Calculated properties

crystal & space group & case & functional & remark & result \\
\hline
amorphous indium zinc oxide with an atomic In:Zn ratio of 1:1 & - & O atom (bonded to 1 In and 3 Zn; 2.77 Å from the defect) at an O vacancy (charge +2; the missing O was bonded to 1 In and 2 Zn; nearest metals Zn at 2.1 Å, Zn at 2.1 Å, In at 2.5 Å, In at 3.4 Å and Zn at 3.5 Å) & r2SCAN & such values missed their lab check; a learned potential made the glass & quadrupole coupling C_Q of ¹⁷O 2.12 MHz; field-gradient asymmetry η 0.17 \\
α-cristobalite SiO₂(101) pre-covered with 4.9 F/nm² and then loaded with 4.9 HF/nm² & - & recoil ejection of HF from the surface, single trajectory, 1.106 eV kick to the whole HF along the outward normal, not covalently bound, F 1.21 Å below the topmost atom, 1.63 nm² surface cell at 0 K & r2SCAN molecular dynamics & may be off, as the trajectory didn't conserve energy well & force pulling the HF back (at 16.3 fs) 0.16 eV/Å; force pulling the HF back (at 32.8 fs) 0.24 eV/Å; force pulling the HF back (at 49.3 fs) 0.39 eV/Å; force pulling the HF back (at 68.8 fs) 0.39 eV/Å; force pulling the HF back (at 92.8 fs) 0.29 eV/Å; force pulling the HF back (at 119.8 fs) 0.20 eV/Å \\
solid Hf(C8H16NO)4 (C8H16NO has SMILES CC(C)N=C([O-])C(C)(C)C) & - & molecular crystal, space group Cc, 2 formula units per primitive cell, hypothetical packing copied from the Zr analogue & PBE0-D4//rev-vdW-DF2 & the same calculation in rev-vdW-DF2 missed its lab check on differences between like compounds & static sublimation energy (no vibrations) 127.4 kJ/mol; sublimation enthalpy at 298 K 123.9 kJ/mol; D4 dispersion part of the static sublimation energy 157.3 kJ/mol \\
gas-phase silylation Cu(dmap)2 + SiHCl3 → Cu(SiCl3)(dmap) + Hdmap & - & Hdmap: 1-dimethylamino-2-propanol, dmap: 1-dimethylamino-2-propoxide & transition-state theory with Eckart tunneling on PW6B95-D3(BJ)//ωB97X-D3(BJ) & not checked against measurements & log10 of the rate constant in cm³ molecule⁻¹ s⁻¹ (100 °C, high-pressure limit) -18.3; log10 of the rate constant in cm³ molecule⁻¹ s⁻¹ (200 °C, high-pressure limit) -17.9; log10 of the rate constant in cm³ molecule⁻¹ s⁻¹ (300 °C, high-pressure limit) -17.6; log10 of the rate constant in cm³ molecule⁻¹ s⁻¹ (400 °C, high-pressure limit) -17.4 \\
MoCl5 adsorbed on bare rutile TiO2(110) & - & coverage 0.87 per nm², intact & ωB97M-V//r2SCAN+rVV10 & not checked against measurements; depends on the slab's thickness; at best metastable, as a reacted form is lower in r2SCAN+rVV10 & adsorption energy (negative if bound) -1.06 eV \\
monoclinic HfO₂ & - & defect pair of a Hf vacancy and a substitutional W impurity at the Hf site, charge -3, spin 1/2, about C1 symmetry, nucleus: W with 7 O at 1.81 to 2.31 Å, part of the defect and with the most spin & r2SCAN on HSE06 geometries & transition-metal guests' couplings missed their lab check; the orbital term is left out, and may be large; the isotropic part lacks core polarization; in a test radical the isotropic part was over 25% off the all-electron value & axial ¹⁸³W hyperfine coupling b (A∥ = a + 2b) -29.0 MHz \\
diamond-cubic Ge & Fd-3m & interstitial Mn, at the measured lattice, charge +1, spin 2, about C3v symmetry, nucleus: Ge with 4 Ge at 2.45 to 2.53 Å and 1 Mn at 2.46 Å, 2.46 Å from the atom with the most spin & PBEsol on HSE06 geometries & - & net spin on the atom (in its Voronoi cell) 0.031 electrons \\
hydroxylated wurtzite ZnO(0001) (5.6 bridging OH/nm²) & - & N atom (in C2H7GaNO; bonded to 2 C and Ga, and to Zn of the surface) of the adsorbed product of the step O-Ga(NMe2)2* + H2O → O-Ga(NMe2)(OH)* + HNMe2 (earlier: Ga(NMe2)3 monomer binds at O-H and loses NMe2 as HNMe2), adsorbate coverage of 0.92 per nm² & PBEsol ΔSCF on r2SCAN+rVV10 geometries & not checked against measurements; the slab has an unscreened polarization field; the product may have lower forms & core-level N 1s binding-energy shift (relative to N bonded to 2 C and Ga in gaseous Ga(NMe2)3) -1.78 eV \\
GaN(10-10), with one F on each top Ga and one H on each top N & - & O atom (in Cl2MoO2; bonded to Mo) of reacted MoO2Cl2 (turned into Cl2FMoO2 (with F from the slab, on F and Ga)), adsorbate coverage of 1.01 per nm² & HSE06 ΔSCF on r2SCAN+rVV10 geometries & its lab check passed, but had no case like this; other products may be lower & core-level O 1s binding energy (from the vacuum level of the adsorbate-free surface, calibrated to one measured line) 537.76 eV \\
Rh & Fm3̄m & (111) cleavage with Mo replacing Rh atoms at the fracture plane, Mo coverage 4.0 atoms nm⁻² or 1 per 4 primitive 1×1 cells, no net cell charge, cleavage through a 2.19 Å interlayer gap & r2SCAN & not checked against measurements; r2SCAN probably overstates the clean faces' magnetism & relaxed work of separation (both faces together) 4.82 J/m² \\
cubic Y₂O₃ & - & defect pair of a substitutional Zr impurity at the Y site and a substitutional Ge impurity at the Y site, charge -2, on the Y site with 6 O at 2.25 to 2.33 Å and the Y site with 6 O at 2.28 Å, atom: Ge with 2 O at 1.99 to 2.04 Å, part of the defect & r2SCAN & - & Bader charge of Ge (ground state) 0.18 e \\
amorphous indium gallium zinc oxide with an atomic ratio of In:Ga:Zn = 2:1:1 & - & O atom (neighbours Zn at 1.91 Å (which has 4 O), Zn at 1.98 Å (4 O), In at 2.20 Å (5 O), In at 2.39 Å (6 O); 2.67 Å from the defect) at an O vacancy (charge +2; the missing O was bonded to 3 In and 1 Zn; nearest metals In at 2.2 Å, In at 2.6 Å, Zn at 2.7 Å, In at 2.7 Å and In at 3.3 Å), broadening = 1 eV, energy calibrated to expt. ZnO peak & r2SCAN with a full core hole & such values missed their lab check; a learned potential made the glass; includes a lasting rearrangement of the glass & onset of the O K-edge absorption (where the cross-section reaches 0.25 Mb) 531.65 eV; centroid of the O K-edge absorption (over 528 to 548 eV) 538.36 eV; peak energy of the O K-edge absorption (1st of 4 peaks) 534.6 eV; peak energy of the O K-edge absorption (2nd of 4 peaks) 539.1 eV; peak energy of the O K-edge absorption (3rd of 4 peaks) 544.4 eV; peak energy of the O K-edge absorption (4th of 4 peaks) 546.7 eV \\
amorphous indium zinc oxide with an atomic In:Zn ratio of 1:5 & - & O atom (bonded to 2 In and 2 Zn; 3.11 Å from the defect) at interstitial H (charge -1; as H on metal; nearest metals Zn at 1.6 Å, In at 1.9 Å, Zn at 2.2 Å, Zn at 3.1 Å and In at 3.2 Å) & HSE06 on r2SCAN geometries & such values missed their lab check; a learned potential made the glass; usually not the lowest form at this charge; includes a lasting rearrangement of the glass & quadrupole coupling C_Q of ¹⁷O 2.32 MHz \\
amorphous In-Ga oxide (In:Ga = 1:5) & - & O atom (neighbours Ga at 1.86 Å (which has 4 O), Ga at 1.90 Å (5 O), Ga at 1.90 Å (5 O)), defect-free, quenched sample 6, 1 eV broadening, energy scale calibrated to ZnO's measured peak & r2SCAN with a full core hole & not checked against measurements; a learned potential made the glass & peak cross-section of the O K-edge absorption (1st of 2 peaks) 0.99 Mb; peak cross-section of the O K-edge absorption (2nd of 2 peaks) 1.39 Mb \\
CoAl(001)/PbZr₀.₅Ti₀.₅O₃(001)/CoAl(001) capacitor (P4mm film, Co-terminated electrodes) under short-circuit boundary conditions & - & 16 cation planes thick, ending in (Zr,Ti)O2 below and PbO above, ordered alloy, CsCl-type CoAl strained to fit the film, abrupt single-domain model, polarized away from the top interface, planes counted from the interface that the polarization points away from & r2SCAN+rVV10 & not checked against measurements & density of states at the Fermi level in cation plane 13 0.00024 per eV per cation; density of states at the Fermi level in cation plane 14 0.0026 per eV per cation; density of states at the Fermi level in cation plane 15 0.0052 per eV per cation; density of states at the Fermi level in cation plane 16 0.086 per eV per cation \\
amorphous Ga2O3 & - & Ga atom (bonded to 4 O; 3.09 Å from the defect) at interstitial H (charge +1; as a hydroxyl; nearest metals Ga at 2.5 Å, Ga at 2.5 Å, Ga at 2.6 Å, Ga at 2.8 Å and Ga at 2.8 Å) & LAK on r2SCAN geometries & such values missed their lab check; a learned potential made the glass & quadrupole coupling C_Q of ⁷¹Ga 6.7 MHz \\
low-density a-InGaZnO₄ model with ρ = 4.75 g·cm⁻³ & - & In atom (bonded to 5 O; 3.72 Å from the defect) at an O vacancy holding two H (charge 0; as two H on metals; the missing O was bonded to 2 In, 1 Ga and 1 Zn; nearest metals In at 2.0 Å, Ga at 2.3 Å, Zn at 2.6 Å, In at 2.6 Å and Zn at 3.5 Å) & r2SCAN & such values missed their lab check, which had only other elements; a learned potential made the glass; includes a lasting rearrangement of the glass; the sign means little, as η is near 1 & quadrupole coupling C_Q of ¹¹⁵In -175 MHz; field-gradient asymmetry η 0.95 \\
GaAs & - & defect pair of an As vacancy and a substitutional Be impurity at the Ga site, charge +1, spin 1/2, about Cs symmetry, nucleus: Ga with 3 As at 2.45 to 2.46 Å, with the most spin & r2SCAN on HSE06 geometries & this charge is never the stable one; the isotropic part lacks core polarization; in a test radical the isotropic part was over 25% off the all-electron value & isotropic ⁶⁹Ga hyperfine coupling a 834 MHz; axial ⁶⁹Ga hyperfine coupling b (A∥ = a + 2b) 73.2 MHz \\
HCOOH* → COOH* + H*, Ru(101̄5), 2.4 Me-amd nm⁻² precoverage & - & 1.69 nm² cell, Me-amd: N,N'-dimethylacetamidinate & rev-vdW-DF2 & not checked against measurements & reaction energy (each species adsorbed separately) -1.02 eV \\
intermediate in the aqueous cleavage of the Si-C bond of SiF3-CH2F (a cluster model of a low-k film, as made or after a plasma) by HF & - & 3 further explicit waters, etchant at 1 mol/L, associative path; at this point: adduct & B3LYP-D4/C-PCM & - & Si-C distance (bond to the leaving group) 1.928 Å; Si-O distance (new bond) 1.997 Å; angle between the new bond and the bond to the leaving group 89 degrees \\
reaction Al(Me-amd)(C2H5)2* → Al(Me-amd)(C2H5)* + C2H5* on Al/Cu-terminated θ-CuAl2(101) & - & Me-amd: N,N'-dimethylacetamidinate & RPBE//rev-vdW-DF2 & - & energy of the transition state relative to the gas-phase reactant 0.48 eV \\
product complex of the gas-phase protolysis RuOF4 + (CH3)2NNH2 → RuO(CH3N(CH3)NH)F3 + HF & - & multiplicity: singlet & ωB97M-V//ωB97X-D3(BJ) & not checked against measurements & enthalpy at 298 K relative to the separated reactants -143.2 kJ/mol \\
Si & - & defect pair of Cr at an interstitial site and an Au substitutional, lowest-energy structure taken separately for each charge & HSE06 & - & relaxation volume (charge -1, Fermi level at the valence band top) 10.6 Å³; relaxation volume (charge -1, Fermi level at the conduction band bottom) 13.5 Å³; slope of the formation energy with tensile biaxial strain in the (001) plane (charge -1, Fermi level at the valence band top, minimum over orientations) -129 meV/%; slope of the formation energy with tensile biaxial strain in the (001) plane (charge -1, Fermi level at the valence band top, maximum over orientations) -58 meV/%; slope of the formation energy with tensile strain under uniaxial stress along [110] (charge -1, Fermi level at the valence band top, minimum over orientations) -64 meV/%; slope of the formation energy with tensile strain under uniaxial stress along [110] (charge -1, Fermi level at the valence band top, maximum over orientations) 0 meV/% \\
S substituting for Ni at the coincidence interface of Si-terminated NiSi2(111) with O-terminated α-quartz SiO2(0001) & - & one solute atom per 0.88 nm², with SiO₂ strained 2.4% and 2.4% to fit a 7:4 surface-cell match at 19.1° rotation & RPBE & the same calculation in r2SCAN missed its lab check; an idealized interface, with no sites tried inside the SiO2; the partner has distorted; may depend strongly on the coverage; the conductor would break within itself first; the bare oxygen-rich face may have a lower form & Rice-Wang change in the work of separation per solute atom (negative if embrittling) (solute on the NiSi2 fracture surface) -0.90 eV \\
hydrogen-covered (0001̄) surface of 4H-SiC & - & reaction Cl(g) + H* → HCl(g) (abstraction by a radical) at a surface C atom, cell area 0.98 nm² & RPBE//r2SCAN+rVV10 & not checked against measurements & reaction energy (from the separated reactants to the separated products) -0.25 eV \\
amorphous hydrogenated silicon with 10 at.% hydrogen content (simulated as H₁₂Si₁₀₈) & - & reaction Si-Si + CH3OH → Si-OCH3 + H-Si of one molecule with one Si-Si bond, one Si–Si bond (2.47 Å) chosen for a low-lying TS, with 4 Si around the attacked atom and 4 Si around the leaving atom, whose other bonds lie at 102°, 104° and 135° to it & r2SCAN+rVV10 & barely checked against measurements; a learned potential made the glass; other bonds change too; probably about 0.2 eV too low, to judge by coupled cluster on molecules; the highest of 3 saddles; includes the molecule's move from another atom, where it may react more easily & activation barrier (from the molecule's lowest state beside the bond) 0.96 eV \\
Si–N bond cleavage in SiF₃-N(CH₃)₂ (a cluster model of SiCN) by F⁻ in aqueous solution & - & extra explicit waters: 3, etchant: 1 M, mechanism: associative & ωB97M-V/SMD//B3LYP-D4 & this method missed its lab check; the change with temperature is unreliable; rough, as its top isn't a saddle; ωB97M-V's Si-N barriers are far below those from measured etch rates & Gibbs energy barrier at 80 °C (largest rise from the reactants or any minimum reached first) 49.6 kJ/mol; log10 of the Eyring rate per bond in s⁻¹ (80 °C, 1 mol/L of etchant) 5.5 \\
the first transition state in the aqueous cleavage of the Hf-O bond of Hf(OH)3-OAl(OH)2(H2O) (a cluster model of doped or mixed HfO2) by HF with H3O⁺ & - & 3 further explicit waters, etchant at 1 mol/L, its parts already together, a path on which the metal first binds the new group; at this point: Hf-F forms & B3LYP-D4/C-PCM & - & magnitude of the imaginary frequency 91 cm-1; angle between the forming bond and the bond to the leaving group 61 degrees \\
H_i defect in amorphous In-Zn oxide, cation ratio In:Zn = 2:1 & - & site-averaged value & DD-PBE0 + transition-state theory with r2SCAN prefactors & a learned potential made the glass; not checked against measurements; leaves out hops that are too fast for the theory, which lowers the mean & log10 of the lowest-barrier hop's rate per second (charge +1, the proton moves to another O, at 400 °C) 8.0 \\
bare (0001) β-Si₃N₄ & - & Al atom (in C4H10AlO; bonded to O and C, and to 3 N of the surface) of the adsorbed product of the step AlMe2(OiPr) → AlMe(OiPr)* + Me*, adsorbate coverage of 0.67 per nm² & r2SCAN ΔSCF on r2SCAN+rVV10 geometries & its lab check passed, but had no case like this; the surface is metastable, as it has a lower form; its calibration, in a metal, may not carry over; the product may have lower forms & core-level Al 2p3/2 binding energy (from the vacuum level of the adsorbate-free surface, calibrated to one measured line) 79.90 eV \\
zircon (ZrSiO₄) & - & F at an interstitial site & HSE06 & the guest may have taken a host atom's site & distance from the F atom to its nearest neighbour, Si (charge +1) 1.62 Å \\
the gas-phase ligand exchange ScH2Br + BH3 → ScH3 + BH2Br & - & - & PBE0-D3(BJ)//ωB97X-D3(BJ) & not checked against measurements & reaction enthalpy at 298 K 140.4 kJ/mol \\